First-principles data

When a neutral Ge vacancy (VGe) (site 9 of 9) in trigonal Sn7Ge9 (tin germanide) (space group P3m1) (cell size N_atoms = 48) is calculated with HSE06 (remark: doubtful: a missing or small moment may come from starting with too little spin, or none), the net spin moment of the cell is 0.000 μB and the largest spin moment on one atom is 0.000 μB.
When tetragonal Ag-Cu compound AgCu4 (space group P4/mmm) is calculated with HSE06, the calculated band gap is 0.00 eV.
When hexagonal C40 TiSi2 (0001) (10.9 Å slab) is calculated with PET-OMAD-S (machine-learned potential), the surface energy is 2.01 J/m².
In the lab, Ni2GeO4 (Fd-3m) shows an ordered moment of 2.2 μB (spinel, for Ni, neutron diffraction). When Ni2GeO4 (space group Fd-3m) is calculated with GAM, the largest spin moment on one atom is 1.530 μB.